## indium(III) antimonide-I, Au dopant on an In site (AuIn)
r²SCAN+rVV10 results
Bader charge of the Au atom (defect charge -1): -0.57 e
Bader charge of the Au atom (defect charge -2): -0.59 e

## BiSbTe3 in P2/m, no. 10, Au dopant on a Bi site (AuBi), an ordered alloy
r²SCAN+rVV10 results
Bader charge of the Au atom (defect charge -2): -0.26 e

## rhombohedral antimony tritelluride in R-3m, no. 166, Au dopant on a Sb site (AuSb)
r²SCAN+rVV10 results
Bader charge of the Au atom (defect charge -2): -0.27 e